[transition-state theory on rev-vdW-DF2//r2SCAN+rVV10 (no better than guessing on published processes)] bare Cu(111) versus amorphous Si3N4 with 4.3 F and 4.3 NH per nm², initial uptake of HfCl4 with no inhibitor, partial pressure of the precursor: 10 Pa (remark: this method missed its lab check on sticking probabilities; first steps on ideal surfaces, not a film's selectivity; one patch of a glass that a learned potential made; the limits are for a further step that takes 1 s or no time; the slab has a lower form; this approach missed its lab check on selectivity): lower limit of log10 of the uptake rate on Cu(111) over that on fluorinated Si3N4 (150 °C) = -1.5, lower limit of log10 of the uptake rate on Cu(111) over that on fluorinated Si3N4 (250 °C) = -3.6, lower limit of log10 of the uptake rate on Cu(111) over that on fluorinated Si3N4 (350 °C) = -5.0, upper limit of log10 of the uptake rate on Cu(111) over that on fluorinated Si3N4 (150 °C) = 7.3, upper limit of log10 of the uptake rate on Cu(111) over that on fluorinated Si3N4 (250 °C) = 6.6, upper limit of log10 of the uptake rate on Cu(111) over that on fluorinated Si3N4 (350 °C) = 6.0